DFT results

Within HSE12s, NiCu$_{15}$ (space group P-6m2, No. 187) is found to have a V/N of 12.1 Å³/atom.
Cs$_2$CrClBr$_5$ (space group I4mm, No. 107) (+2.4% equibiaxial strain in (001)) was studied in PET-OMat-S (machine-learned potential), where its V/N equals 36.4 Å³/atom.
Within GGA-PBEsol, InGaB$_2$Sb$_4$ (space group P1, No. 1) is found to have a V/N of 24.1 Å³/atom.
Sc$_2$YAlN$_4$ (space group P4mm, No. 99) was studied in GGA-PBEsol (remark: doubtful: it relaxed to a cell whose proportions differ from the given one's by over 8%), where its V/N equals 11.6 Å³/atom.